RPBE//rev-vdW-DF2 run on Ru(tmm)(CO)3* → Ru(CO)3* + tmm* on the Ru(10-15) surface precovered to 11.8 H nm⁻², 1.69 nm² cell, tmm: trimethylenemethane finished: E_TS relative to the gas-phase reactant = 0.49 eV
optB88-vdW//rev-vdW-DF2 run on the reaction Mo(PF3)6* → Mo(PF3)5* + PF3* on Mo(110) precovered with 4.6 H per nm², 1.75 nm² cell (remark: the same calculation in rev-vdW-DF2 missed its lab check on clean surfaces' barriers; any barrier to entering the layer is left out; only an estimate, as no saddle converged) finished: E_TS relative to the gas-phase reactant = -0.68 eV
RPBE//rev-vdW-DF2 run on the reaction Rh(EtCp)(cod)* → Rh(cyclo[CH2CH2CHCHCH2CHCHCH])(EtCp)* + H* on Rh(111) precovered with 10.2 H per nm², 1.57 nm² cell, cod: 1,5-cyclooctadiene (remark: any barrier to entering the layer is left out) finished: E_TS relative to the gas-phase reactant = 1.31 eV
r2SCAN+rVV10//rev-vdW-DF2 run on reaction Ir(CH2CHCHCH2)(Cp)* → Ir(CH2CHCCH2)(Cp)* + H* on Ir(111) precovered with 5.6 NH per nm², 1.61 nm² surface supercell (remark: the same calculation in rev-vdW-DF2 missed its lab check on clean surfaces' barriers; the layer has a lower arrangement that the search missed; counts from the reactant's rearranged layer; the top may be too high, as its layer is in a higher form than the reactant's; the search may have missed a lower arrangement of the layer; any barrier to entering the layer is left out) finished: E_TS relative to the gas-phase reactant = -0.11 eV